{"compound": "the reaction Al(CH2CHCH2)* → Al* + CH2CHCH2* on Al-terminated NiAl(100)", "method": "rev-vdW-DF2", "remark": "the saddle has no imaginary mode on a rigid slab; the barrier may be too low, as DFT didn't follow the whole path", "Al-C bond length in the transition state (breaking bond) [angstrom]": 2.74, "net Bader charge of the adsorbate at the transition state [e]": -0.68, "zero-point energy correction to the forward activation energy [eV]": 0.04}
{"compound": "diamond cubic Si", "space_group": "Fd-3m", "system": "Au on Si's site next to interstitial vanadium (V, which isn't a vacancy), charge 0, spin 1, about C3v symmetry, nucleus: V with 9 Si at 2.46 to 2.75 Å and 1 Au at 2.58 Å, part of the defect and with the most spin", "method": "HSE06", "remark": "transition-metal guests' couplings missed their lab check; the orbital term is left out, and may be large", "principal ⁵¹V hyperfine coupling constant of smallest magnitude [MHz]": -95.9, "intermediate-magnitude principal value of the ⁵¹V hyperfine tensor [MHz]": -95.9, "largest-magnitude principal value of the ⁵¹V hyperfine tensor [MHz]": -157, "core spin-polarization contribution to A_iso(⁵¹V) [MHz]": -280}
{"compound": "hydroxylated m-HfO2(-111) surface (OH coverage: 2.3 nm⁻² terminal, 2.3 nm⁻² bridging)", "system": "band of the C-H stretch of CH3 bonded to Al and Hf (the lower in wavenumber of 2 such; one mode per cell) at the reacting site after the step O-H* + AlMe3 → O-AlMe2* + CH4, 1.3 nm² supercell", "method": "PBEsol", "remark": "not checked against measurements; the product may have lower forms", "infrared intensity per cell for polarization perpendicular to the surface [km/mol]": 5.8}
{"compound": "single Cl atom inserted into amorphous Ru37Ta37N26", "system": "mean across supercells", "method": "r2SCAN", "remark": "not checked against measurements; a most stable site has a host atom moved to another place, and a lower one may have been missed; a site's energy may be too low, if the glass itself settled; a learned potential made the glass", "ΔZPE of the solution energy at the ground-state site, from gas-phase Cl2 [eV]": 0.03}
{"compound": "Al3Sc", "space_group": "Pm-3m", "system": "silver atoms randomly occupying aluminum lattice sites, 8% of Al sites, equivalent to 5.8 per 100 total lattice sites, no thermal vibrations, isotropic average", "method": "r²SCAN + Kubo-Greenwood on PBEsol geometries", "residual resistivity ρ0 [μΩ-cm]": 34.1, "ratio of residual resistivity ρ0 to defect content [μΩ cm per % of sites]": 5.9}
{"compound": "reaction Ru(chd)(CO)3* → Ru(chd)(CO)2* + CO* on Ru(10-15) precovered with 5.9 NH per nm²", "system": "1.69 nm² cell, chd: 1,3-cyclohexadiene", "method": "RPBE//rev-vdW-DF2", "remark": "the layer rearranges into a higher form than its reference, and a lower one may exist; the search may have missed a lower arrangement of the layer", "Ea,app (from the gas-phase reactant) [eV]": -0.19}
{"compound": "diamond-cubic Ge", "space_group": "Fd-3m", "system": "C on Ge's site next to N on Ge's site, at the measured lattice, charge -3, C1 symmetry, local vibrational mode: the 3rd highest of 5, mainly a stretch of Ge-N", "method": "r2SCAN", "fraction of the mode's kinetic energy localized on the defect's N atom": 0.50, "fraction of the mode's kinetic energy localized on the defect's C atom": 0.35, "kinetic energy distribution (KED) fraction for one germanium atom 1.86 Å from the defect's nitrogen": 0.14, "angle between ⟨110⟩ and the displacement of the defect N atom [deg]": 20}
{"compound": "OsAl", "space_group": "Pm-3m", "system": "Ir diffusion via vacancies, occupying the Al lattice site, associated with a missing Al atom", "method": "optB86b-vdW on r²SCAN geometries", "remark": "not checked against measurements; in the lowest pair an atom of Os has filled the Al vacancy and left its own site empty", "vacancy–solute binding energy, positive for attraction [eV]": 1.21}